DFT results

DFT-PBEsol predicts that Ruddlesden-Popper Sr4Ti3O10 with Sr-site Pb substitution (x = 2/2 per formula unit) (lowest-energy arrangement among those sampled, no residual stress, space group P1, a ≤ b on the ideal RP lattice, single domain, 0 K, constant-strain conditions) (remark: the same calculation in r2SCAN+rVV10 missed its lab check; functionals disagree on whether it's polar; the cell is polar, so this may be a frozen ferroelectric's response) has a differential permittivity along a averaged over fields from −1 to +1 MV/cm of 171, an induced polarization P_ind (1 MV/cm, E ∥ a, stiffer sense) of 14.93 μC/cm2, an energy-storage density W at E = 1 MV/cm (E ∥ a, stiffer sense) of 5.59 J/cm³, an induced polarization P_ind (1 MV/cm, E ∥ a, softer sense) of 15.15 μC/cm2 and a capacitive energy density at an a-axis electric field of 1 MV/cm with the softer polarity of 5.59 J/cm³.